First-principles data

1. VIrRhCo [Pmmm, no. 47]: HSE06 formation energy from the elements -0.24 eV per atom
2. CoNb6 [I4/mmm]: WC density of states N(E) averaged over approximately EF ± 0.2 eV 1.068 states/eV per atom
3. TaAgCu [P4/nmm, no. 129], [100] axis strained uniaxially by -1.5%: optB88-vdW average volume per atom 16.0 Å3/atom
4. Ba2IrPtO6 [Fm-3m, no. 225]: vdW-DF density of states N(E) averaged over approximately EF ± 0.2 eV 1.292 states/eV per atom